rev-vdW-DF2 predicts that the band of the rock of CH3 bonded to Si (mixed with the antisymmetric Si-C stretch of CH3 bonded to Si; the 2nd highest in wavenumber of 3 such; 2 modes per cell) at the reacting site before the step O-SiMe3* + GaMe3 → O-GaMe2* + SiMe4 (earlier: SiMe3(NMe2) binds at O-H and loses NMe2 as HNMe2) on low-cristobalite SiO2(101) (single-silanol coverage: 4.9 nm⁻²) (1.6 nm² cell) (remark: such values missed their lab check in r2SCAN+rVV10) has an intensity-weighted centroid of the harmonic frequencies of 748 1/cm.